{"formula": "monoclinic Lu₂MoO₆", "sg": "P2/c", "xc": "r2SCAN", "average volume per atom [A^3/atom]": 11.9}
{"formula": "triclinic Ag₃CuSi₂Te₆(010) surface", "sg": "P1", "xc": "r2SCAN+rVV10", "E_surf [J/m^2]": 0.41}
{"formula": "Cu2V2O7", "sg": "P-1", "xc": "r2SCAN+U", "min. optical phonon freq. [cm-1]": 80}
{"formula": "rhombohedral MnAl₂GeO₆", "sg": "R3", "xc": "r2SCAN+U", "maximum local magnetic moment [μ_B]": 4.11, "saturation magnetization [T]": 0.00, "E(lowest non-FM order) − E(FM) [meV per magnetic atom]": -5}